reaction Ir(EtCp)(cod)* + H* → Ir(cod)* + EtCpH* on Ir(100), EtCpH: 1-ethylcyclopentadiene, cod: 1,5-cyclooctadiene
functional: RPBE//rev-vdW-DF2
remark: this method puts whole depositions too far uphill
energy of reaction with all species adsorbed separately: -2.63 eV

PF2(a) → PF(a) + F(a) on the Rh(100) facet
functional: optB88-vdW//rev-vdW-DF2
remark: not checked against measurements
energy of reaction with all species adsorbed separately: -0.61 eV

CH3CHCH3* → CH3CHCH2* + H* on Al/Cu-terminated θ-CuAl2(101)
functional: r²SCAN+rVV10//rev-vdW-DF2
remark: not checked against measurements
energy of reaction with all species adsorbed separately: 0.65 eV

H-covered InN(0001) surface, reaction NH2(g) + H* → NH3(g) (abstraction by a radical) at a surface In atom, 0.75 ML H coverage, 1.30 nm² surface cell
functional: HSE06-D3(BJ)//r²SCAN+rVV10
remark: not checked against measurements; its electronic state is in doubt
E_rxn (separated products vs. separated reactants): -2.34 eV
energy of the adsorbed products relative to the separated reactants, before desorption: -3.86 eV
ΔE_des of the gaseous product: 1.52 eV

amorphous Al3O3N network, reaction Al-N + H2 → Al-H + H-N of one molecule with one Al-N bond, typical-bond average, N = 3
functional: rev-vdW-DF2 on r²SCAN+rVV10 geometries
remark: the same calculation in r2SCAN+rVV10 missed its lab check on reaction energies; a learned potential made the glass; the search is unsure in glasses with a metal; at some sites the attacked bond doesn't fully break
energy of reaction from the separated gas molecule and glass, negative when energetically favored: 1.91 eV

otherwise clean Ge(001)-2×1, reaction SnH2* → Sn* + H2(g) (elimination from an adsorbed fragment; the group's H leaves with one of its own H atoms) bridging the two atoms of one dimer (Ge and Ge), 2.56 nm² cell
functional: rev-vdW-DF2//r²SCAN+rVV10
remark: not checked against measurements; the surface rearranged as it relaxed
ΔE_rxn (separated products): -0.32 eV
pre-desorption reaction energy (to adsorbed products): -0.38 eV
ΔE_des of the gaseous product: 0.06 eV

AlH3I(ads) → AlH2I(ads) + H(ads) on Al/Cu-terminated η2-CuAl(001) in the b < c < a axis setting
functional: RPBE//rev-vdW-DF2
remark: this method puts whole depositions too far uphill
energy of reaction with all species adsorbed separately: 0.20 eV

the reaction AlH(CH3)2* → Al(CH3)2* + H* on Al/Ni-terminated NiAl(110) precovered with 3.2 CH2CHCH2 per nm², 0.94 nm² cell
functional: RPBE//rev-vdW-DF2
remark: this method puts whole depositions too far uphill; the layer rearranges into a lower form than its reference
energy of reaction with all species adsorbed separately: -0.18 eV

the reaction NH3* + Br* → NH2* + HBr* on Mo(321) precovered with 6.3 Br per nm², 1.11 nm² cell
functional: optB88-vdW//rev-vdW-DF2
remark: not checked against measurements; the layer rearranges into a higher form than its reference, and a lower one may exist
energy of reaction with all species adsorbed separately: 1.26 eV

CHCHCCHC* → CHCHCCH* + C* over the Mo/Si-terminated tetragonal MoSi2(110) surface
functional: RPBE//rev-vdW-DF2
remark: not checked against measurements
energy of reaction with all species adsorbed separately: 0.01 eV

(101) face of α-cristobalite (SiO2) bearing 4.9 single silanols (≡Si–OH) per square nanometre, reaction O-AlEt(OH)* + H2O → O-Al(OH)2* + C2H6 (co-reactant's ligand exchange; following O-H* + AlEt3 → O-AlEt2* + C2H6 and then O-AlEt2* + H2O → O-AlEt(OH)* + C2H6; the grafted Al is bonded to one O and one OH of the surface), 1.63 nm² surface cell
functional: r²SCAN+rVV10
remark: not checked against measurements
energy of reaction ΔEr (reactants and products both separated): -1.58 eV
reaction energy ΔEr before product desorption, referenced to the separated reactants: -1.85 eV
energy required to desorb the gaseous product: 0.28 eV

amorphous Si2N2O network, reaction Si-O + H2S → Si-SH + H-O of one molecule with one Si-O bond, at one 1.63 Å bond selected for low transition-state and product energies, attacked Si coordinated by 3 O and 1 N, leaving O by 2 Si, Si–O–Si angle 120°
functional: r²SCAN+rVV10
remark: this method missed its lab check on reaction energies; a learned potential made the glass; the attacked bond doesn't fully break
energy of reaction from the separated gas molecule and glass, negative when energetically favored: -0.05 eV

the reaction Ru(EtCp)2* → Ru(EtCp)* + (EtCp)* on Al/Ru-terminated RuAl(110)
functional: r²SCAN+rVV10//rev-vdW-DF2
remark: this method puts whole depositions too far uphill; the slab's lower magnetic state isn't used
energy of reaction with all species adsorbed separately: -2.02 eV

the reaction CH3F* → CH3* + F* on Al-terminated D023-ZrAl3(110)
functional: RPBE//rev-vdW-DF2
remark: not checked against measurements
energy of reaction with all species adsorbed separately: -2.34 eV

dissociation of adsorbed HCOOH into adsorbed COOH and H on the Ru(0001) surface precovered with 1.9 MeCp ligands per nm², 1.59 nm² surface supercell
functional: r²SCAN+rVV10//rev-vdW-DF2
remark: not checked against measurements
energy of reaction with all species adsorbed separately: -1.13 eV

otherwise clean Ge(001)-(2×1) with the first atom dimerised to one Ga atom, reaction Cl* + H* → HCl(g) (recombinative desorption) at neighbouring atoms of two dimers in one row (Ge-Cl and Ge-H), surface cell area 2.56 nm²
functional: r²SCAN+rVV10
remark: not checked against measurements
ΔE_rxn (separated products): 1.87 eV
pre-desorption reaction energy (to adsorbed products): 1.80 eV
ΔE_des of the gaseous product: 0.08 eV

Ta(110) with its terrace covered by 0.8 Br per nm², etch step *TaBr4 + *Br → TaBr5(g) (the Ta is an adatom, and takes Br from the terrace), surface unit cell of 1.23 nm²
functional: r²SCAN+rVV10
remark: not checked against measurements
reaction energy including product desorption: 7.48 eV

clean GaP(001)-2×4 with mixed dimers, reaction Si2H6(g) → SiH3* + SiH3* (dissociative adsorption; SiH3 goes to the Ga atom and SiH3 to the P atom) at the two atoms of one dimer (bare Ga and bare P), 2.36 nm² cell
functional: rev-vdW-DF2//r²SCAN+rVV10
remark: not checked against measurements; the path's product lies well above the lowest
energy change on forming the product from the separated reactants: 0.06 eV

fluorinated m-HfO2(-111) with 18.3 F/nm², etch step *HfF4 + *O + HF(g) + H2O(g) → *HfF4-F + *O-H + H2O(g) (HF splitting its H-F bond over HfF4 and O, with H2O as the proton's relay), one Hf at the site coordinated before the step to O at 1.96, 1.98 and 2.22 Å and F at 2.01, 2.05, 2.14 and 2.34 Å, 1.31 nm² simulation cell
functional: r²SCAN+rVV10
remark: not checked against measurements; an adsorbed atom ends beneath the surface; other bonds change too; the surface is metastable, as it has a lower form
energy of reaction at the most favorable site found, from isolated reactants to desorbed products: -0.16 eV

amorphous TiO2 network, reaction Ti-O + H2S → Ti-SH + H-O of one molecule with one Ti-O bond, single site chosen for a low-energy TS and product: bond length 2.08 Å, Ti under attack bound to 5 O, departing O bound to 2 Ti with a bond angle of 143°
functional: r²SCAN on r²SCAN+rVV10 geometries
remark: the same calculation in r2SCAN+rVV10 missed its lab check on reaction energies; a learned potential made the glass; other bonds change too; the search is unsure in glasses with a metal; the attacked bond doesn't fully break; includes a lasting rearrangement of the glass
energy of reaction from the separated gas molecule and glass, negative when energetically favored: 0.36 eV

reaction cyclo[CCCHCHCHCH]* → cyclo[CCCCHCHCH]* + H* on Si-terminated tetragonal WSi2(112) precovered with 14.5 Si per nm², 1.24 nm² surface supercell
functional: rev-vdW-DF2
remark: not checked against measurements; the surface itself rearranges; an adsorbed state may be short-lived; the layer rearranges into a lower form than its reference; the search may have missed a lower arrangement of the layer
energy of reaction with all species adsorbed separately: 0.31 eV

five-coordinate site of α-AlF3(01-12), ligand transfer F* + AlCl(CH3)2 → Cl* + AlF(CH3)2, which hands Cl to a top Al atom (originally bonded to 5 F; already with 2 Cl in place of as many F), surface unit cell of 1.92 nm²
functional: rev-vdW-DF2//r²SCAN+rVV10
remark: not checked against measurements; other bonds change too
ΔE from separated reactants to adsorbed products, prior to desorption: -0.62 eV

*H2O → *OH + *H on the Hf/N-terminated HfN(100) facet
functional: optB88-vdW//rev-vdW-DF2
remark: not checked against measurements
energy of reaction with all species adsorbed separately: -1.51 eV

Si3H8* + Cl* → SiH3SiH2SiH2* + HCl* step on Si-terminated CoSi2(111) bearing a Cl precoverage of 9.0 atoms per nm², 1.12 nm² surface supercell
functional: r²SCAN+rVV10//rev-vdW-DF2
remark: not checked against measurements; the surface itself rearranges; the layer rearranges into a higher form than its reference, and a lower one may exist; may include a further rebuilding of the surface
energy of reaction with all species adsorbed separately: 0.47 eV